- elementary step CH3CH2I* → CH2CH2I* + H* on Br-covered Mo(110) with 5.3 preadsorbed Br atoms per nm², 1.12 nm² surface supercell: optB88-vdW//rev-vdW-DF2 (remark: the same calculation in rev-vdW-DF2 missed its lab check on clean surfaces' barriers; the layer rearranges into a higher form than its reference, and a lower one may exist; an adsorbed state may be short-lived; the saddle is mainly another motion than the bond's breaking; further bonds break past the saddle) activation energy of the reverse reaction from the separately adsorbed products 0.09 eV
- the reaction SiHI3* → SiHI2* + I* on Ni-terminated δ-Ni2Si(100) (axes b < a < c) precovered with 2.9 PF3 per nm², 1.05 nm² cell: rev-vdW-DF2 (remark: this method missed its lab check on clean surfaces' barriers; the layer rearranges into a higher form than its reference, and a lower one may exist) activation energy of the reverse reaction from the separately adsorbed products 1.23 eV, TS energy vs. gas-phase reactant -2.06 eV
- the reaction HCOOH* → HCO* + OH* on Ru(10-15) precovered with 2.4 Me-amd per nm², 1.69 nm² cell, Me-amd: N,N'-dimethylacetamidinate: optB88-vdW//rev-vdW-DF2 (remark: the same calculation in rev-vdW-DF2 missed its lab check on clean surfaces' barriers; an adsorbed state may be short-lived) activation energy of the reverse reaction from the separately adsorbed products 1.08 eV
- cleavage of CHC* into C2* and H* on CsCl-structured RuSi(110) with Ru/Si termination and 14.4 preadsorbed Si per nm², 0.97 nm² surface supercell: optB88-vdW//rev-vdW-DF2 (remark: the same calculation in rev-vdW-DF2 missed its lab check on clean surfaces' barriers; the surface itself rearranges; the barrier may be too high, as the path starts above the reactants' lowest state) activation energy of the reverse reaction from the separately adsorbed products 1.33 eV
- the reaction Si2H6* + F* → SiH3SiH2* + HF* on Ir(211) precovered with 12.8 F per nm², 1.09 nm² cell: r2SCAN+rVV10//rev-vdW-DF2 (remark: the same calculation in rev-vdW-DF2 missed its lab check on clean surfaces' barriers; the layer rearranges into a higher form than its reference, and a lower one may exist; an adsorbed state may be short-lived; an adsorbate has partly split; an earlier saddle may be higher; the top lies below the separated reactants or products) activation energy of the reverse reaction from the separately adsorbed products 2.26 eV
- the reaction OH* → H* + O* on Al/Rh-terminated RhAl(110) precovered with 8.9 O per nm², 1.01 nm² cell: RPBE//rev-vdW-DF2 (remark: the surface itself rearranges; the layer rearranges into a higher form than its reference, and a lower one may exist; the barrier may be too high, as the path starts above the reactants' lowest state; may include a further rebuilding of the surface) activation energy of the reverse reaction from the separately adsorbed products 1.04 eV
- Ni(CO)4(ads) → Ni(CO)3(ads) + CO(ads) on NiAl(110) (Al/Ni termination, Al precoverage 12.8 nm⁻²), 0.94 nm² surface supercell: r2SCAN+rVV10//rev-vdW-DF2 (remark: the same calculation in rev-vdW-DF2 missed its lab check on clean surfaces' barriers; the surface itself rearranges; the saddle has no imaginary mode on a rigid slab) activation energy of the reverse reaction from the separately adsorbed products 0.94 eV
- reaction Si2H6* → 2 SiH3* on Rh(111) precovered with 1.3 hfac per nm², 1.57 nm² cell, hfac: hexafluoroacetylacetonate: r2SCAN+rVV10//rev-vdW-DF2 (remark: the same calculation in rev-vdW-DF2 missed its lab check on clean surfaces' barriers; the path may rise further; only an estimate, as no saddle converged; the slab's lower magnetic state isn't used; further bonds break past the saddle) activation energy of the reverse reaction from the separately adsorbed products 5.44 eV, TS energy vs. gas-phase reactant -0.21 eV
- reaction Si2H6* → 2 SiH3* on Si-terminated Mo3Si(110) precovered with 5.9 I per nm², 1.35 nm² surface supercell: RPBE//rev-vdW-DF2 (remark: an adsorbed state may be short-lived; the layer rearranges into a higher form than its reference, and a lower one may exist) activation energy of the reverse reaction from the separately adsorbed products 1.14 eV
- the reaction Si3H8* → SiH3SiH2SiH2* + H* on Co/Si-terminated CoSi(100) precovered with 1.9 (Cp) per nm², 1.56 nm² cell: rev-vdW-DF2 (remark: this method missed its lab check on clean surfaces' barriers; an adsorbate has partly split) activation energy of the reverse reaction from the separately adsorbed products 0.69 eV
- Si3H8* → SiH3SiHSiH3* + H* on I-precovered, Si-terminated NbSi2(10-12) (5.2 I/nm²), 1.53 nm² surface supercell: RPBE//rev-vdW-DF2 (remark: the surface itself rearranges; the layer rearranges into a higher form than its reference, and a lower one may exist) activation energy of the reverse reaction from the separately adsorbed products 0.89 eV
- the reaction SiH3Cl* → SiH3* + Cl* on Si-terminated tetragonal MoSi2(112) precovered with 16.9 F per nm², 1.24 nm² cell: rev-vdW-DF2 (remark: this method missed its lab check on clean surfaces' barriers; the surface itself rearranges; the layer rearranges into a higher form than its reference, and a lower one may exist; the layer has a lower arrangement that the search missed; may include a further rebuilding of the surface) activation energy of the reverse reaction from the separately adsorbed products 1.54 eV